{"compound": "gaseous GaCl3(thf)⁺", "system": "doublet, cation of: trichloro(tetrahydrofuran)gallium", "method": "ωB97X-D3(BJ)", "shortest center-to-ligand Ga-Cl distance [Å]": 2.080, "maximum Ga–Cl distance (central atom to ligand) [Å]": 2.222, "d(Ga–O) [Å]": 1.892, "smallest ∠(Cl–Ga–Cl) [degrees]": 73, "largest angle subtended at Ga by two Cl atoms [degrees]": 127, "min ∠Cl-Ga-O [degrees]": 106}